{"compound": "amorphous Ta2O5", "system": "reaction Ta-O + H2 → Ta-H + H-O of one molecule with one Ta-O bond, at one 2.05 Å bond picked as typical, with the attacked Ta bonded to 6 O, and the leaving O to 3 Ta at angles of 108° and 124° to the bond, in the product", "method": "r2SCAN+rVV10", "remark": "a learned potential made the glass; reducing the cations instead may be far more favourable; the attacked bond doesn't fully break", "Bader charge on Ta at the site of attack [e]": 2.83, "Bader effective charge of the departing O atom [e]": -1.30, "Bader charge on the attacking H atom of the molecule [e]": -0.43, "net Bader charge on the transferring H [e]": 0.64}